crystal  symmetry  functional  CIE L*  colour parameter a*  b* (CIELAB color)  colour coordinate C* (CIELAB)
orthorhombic Sn4Cu4Nd3  No. 71  r2SCAN meta-GGA  75  -1  -1  1
monoclinic Y6NSe3S2  No. 12  r2SCAN meta-GGA  73  4  35  35
orthorhombic Al9Pd2Y3  No. 71  r2SCAN meta-GGA  81  -1  2  2
orthorhombic Cu2O3  No. 65  r2SCAN meta-GGA  72  -1  -1  2
orthorhombic CuPS  No. 62  r2SCAN meta-GGA  65  0.00  -6  6
orthorhombic Zn5Ni4Y2  No. 69  r2SCAN meta-GGA  77  4  -2  4
tetragonal AuPd4Y2Ge3  No. 115  r2SCAN meta-GGA  74  6  4  7
tetragonal Sn3CuIr4La2  No. 115  r2SCAN meta-GGA  76  2  0.00  2
tetragonal ordered Hf0.5Ti0.5Pt3  No. 123  r2SCAN meta-GGA  82  -3  1  3
BaAuZn2Al  I4mm  r2SCAN meta-GGA  87  0.00  5  5
Ca2IrInN  P4/mmm  r2SCAN meta-GGA  81  3  4  5
orthorhombic AgPd2Mg5  No. 55  r2SCAN meta-GGA  89  -4  9  9
Ce2PS  I41/amd  r2SCAN meta-GGA  56  -1  -3  3
orthorhombic ordered TaGa0.5Al0.5  No. 63  r2SCAN meta-GGA  77  2  2  3
tetragonal Ga2CuNiLa  No. 129  r2SCAN meta-GGA  79  0.00  6  6
orthorhombic Al4Zn2Ca  No. 65  r2SCAN meta-GGA  87  0.00  -1  1
hexagonal Al5InSrBa4  No. 187  r2SCAN meta-GGA  75  2  2  3
orthorhombic AgHfSc  No. 63  r2SCAN meta-GGA  78  3  -1  4
tetragonal AlZn4Pd3La2  No. 115  r2SCAN meta-GGA  81  1  6  6
orthorhombic ordered ScIn0.5Al0.5  No. 47  r2SCAN meta-GGA  75  1  0.00  1
monoclinic AgRhY3  No. 12  r2SCAN meta-GGA  75  2  5  5
orthorhombic AlFeZr  No. 74  r2SCAN meta-GGA  78  0.00  4  4
monoclinic BiAg2Pd8  No. 12  r2SCAN meta-GGA  82  0.00  3  3
hexagonal Bi2MgSc6  No. 189  r2SCAN meta-GGA  69  5  -3  6